| Compound | Case | Method | Remark | Segregation energy at the most stable site, relative to an interstitial site in bulk Ir (negative = favorable segregation) [eV] |
|---|---|---|---|---|
| C solute at the Σ3 (112)[1-10] STGB in fcc Ir | one solute per 0.72 nm² of boundary area | RPBE | the same calculation in r2SCAN missed its lab check | -0.92 |